Task: estimate the r2SCAN result for La5InS8 (space group I-4).
Answer: vibrational free energy at 50 K 28 meV atom⁻¹, vibrational free energy at 100 K 24 meV atom⁻¹, vibrational free energy at 200 K 3 meV atom⁻¹, vibrational free energy at 298 K -29 meV atom⁻¹, vibrational free energy at 600 K -170 meV atom⁻¹ and vibrational free energy at 1000 K -417 meV atom⁻¹

Q: What does r2SCAN give for Tm$_4$Na$_5$Si$_4$O$_{16}$F (space group I$\bar{4}$)?
A: The maximum thickness-shear electromechanical coupling coefficient k² is 0.6 %, the largest effective transverse piezoelectric coefficient of a clamped film is 0.37 C/m2 and the maximum energy harvesting figure of merit is 1.2 GPa.

Q: What does r2SCAN give for PdRuZr$_2$Sb$_2$ (space group I$\bar{4}$2d) (at 300 K)?
A: The frequency ω at which the normalized cumulative κ$_L$ reaches 50% is 70 cm⁻¹ and the frequency ω at which the normalized cumulative κ$_L$ reaches 90% is 139 cm⁻¹.

Task: estimate the r2SCAN+U result for FeSrLiF$_6$ (space group P2$_1$/c).
Answer: lithium phonon band centre 347 cm⁻¹, strontium phonon band centre 136 cm⁻¹, iron phonon band centre 283 cm⁻¹ and fluorine phonon band centre 278 cm⁻¹